Crystal  Symmetry  Case  Functional  Remark  Result
NdBr3  Cmcm  -  r²SCAN+rVV10  -  Nd 5d orbital occupancy per atom 1.7; Br 4p orbital occupancy per atom 5.3; normalized first moment of the occupied Br 4p projected density of states about the VBM -1.83 eV
cubic MnCrMoTi  F-43m, #216  -  r2SCAN meta-GGA  -  ⟨V_Bader⟩(Ti) 9.6 Å³; ⟨V_Bader⟩(Mo) 17.1 Å³; ⟨V_Bader⟩(Cr) 12.8 Å³; ⟨V_Bader⟩(Mn) 14.0 Å³
tetragonal IrMn3  P4/mmm, #123  -  r2SCAN meta-GGA  -  Re(ε) at 633 nm 7.5; imaginary permittivity ε″ at 633 nm 28
orthorhombic SnNb5  Cmmm, #65  tin-119 Mössbauer spectra  r2SCAN meta-GGA  -  Sn isomer shift relative to CaSnO3 or SnO2 1.47 mm/s; ΔE_Q(Sn) 0.65 mm/s; principal component of the electric field gradient at the tin site -6.90 ×10²¹ V/m²; EFG asymmetry parameter η at the Sn site 0.91
Ho2CuGe4O12  P-1  -  r²SCAN+U  -  average spin moment m_s per Cu site including the moments it induces 1 Bohr magnetons
Mn6Ni16P7  Fm-3m  -  r2SCAN meta-GGA  -  elastic stiffness constant C11 334 GPa; elastic stiffness constant C12 127 GPa; elastic stiffness constant C44 98.8 GPa
orthorhombic WTa3  Cmmm, #65  -  r2SCAN meta-GGA  -  modulus of rigidity 66.0 GPa; Young's modulus E 180 GPa; Poisson's ratio ν 0.37; crystallographic density D_x 17.3 g/cm³; bulk modulus 224 GPa; universal anisotropy 0.03
PdRhTe  Pnma  -  r2SCAN meta-GGA  metallic, and in good metals electrons carry most of the heat  K/G 4.25; speed of sound (longitudinal) 4.27 km/s; shear sound velocity 1.80 km/s; average elastic wave velocity v_m 2.04 km/s; Θ_D 231 K; amorphous limit of the lattice thermal conductivity 0.63 W/mK
orthorhombic Al2SrPo4  Cccm, #66  -  r²SCAN+rVV10  -  principal component of the electric field gradient at the strontium site 1.83 ×10²¹ V/m²; EFG asymmetry parameter η at the Sr site 0.63; Sr quadrupolar coupling magnitude 13.5 MHz; highest pure quadrupole resonance frequency of strontium 2.18 MHz; principal component of the electric field gradient at the aluminum site -0.127 ×10²¹ V/m²; EFG asymmetry parameter η at the Al site 0.93
tetragonal SnNi6Se2  I4mm, #107  -  r2SCAN meta-GGA  -  nearest-neighbour Ni–Se distance 2.28 Å; nearest-neighbour Ni–Sn distance 2.59 Å
hexagonal ZnLaAsN  P63mc, #186  -  r2SCAN meta-GGA  -  atomic volume 20.4 Å^3/atom
Ba2Pt6GaSn  C2/m  -  r2SCAN meta-GGA  -  ⟨V_Bader⟩(Ba) 26.0 Å³; ⟨V_Bader⟩(Pt) 24.0 Å³; ⟨V_Bader⟩(Ga) 14.1 Å³; ⟨V_Bader⟩(Sn) 19.8 Å³